DFT results

r2SCAN+rVV10 run on H-terminated Si(100)-(2×1) (one H per dimer atom), etch step (*Si)2(*SiH)SiF + HF(g) + H2O(g) → (*Si)2SiF2 + *SiH2 + H2O(g) (HF breaking the Si-Si dimer bond, with H2O as the proton's relay; doped with P; P in place of a subsurface Si, two bonds from the site), computational cell spanning 1.18 nm² in the surface plane (remark: this method missed its lab check on barriers; a higher saddle may lie on the way; a state is metallic, and so sensitive to the k-mesh; for very heavy doping, and the dopant's effect is uncertain by about 0.1 eV; the saddle covers only part of the step) finished: activation barrier (from the adsorbed state) = 1.05 eV, transition-state energy (relative to the separated reactants) = 0.18 eV, reverse barrier (from the adsorbed products) = 1.81 eV
HSE06-D3(BJ)//r2SCAN+rVV10 with a ωB97M-V cluster correction run on α-quartz SiO2(0001) with 9.7 geminal silanols per nm², etch step (*O)Si(OH)3 + H2O(g) → *OH + Si(OH)4(g) (H2O breaking the last Si-O back bond; once the site has reacted with 1 H2O), 1.44 nm² cell (remark: r2SCAN+rVV10 missed its lab check on barriers; a higher saddle may lie on the way) finished: activation barrier (from the adsorbed state) = 1.48 eV, transition-state energy (relative to the separated reactants) = 0.84 eV, reverse barrier (from the adsorbed products) = 1.17 eV
r2SCAN+rVV10 run on clean Si(001) (2×1) with two atomic layers of Ge on top, reaction BH3(g) → BH2* + H* (dissociative adsorption) at the two atoms of one dimer (bare Ge and bare Ge), cell cross-section 2.36 nm² parallel to the surface (remark: this method missed its lab check on barriers) finished: activation barrier (from the adsorbed state) = 0.13 eV, transition-state energy (relative to the separated reactants) = -1.31 eV, reverse barrier = 0.16 eV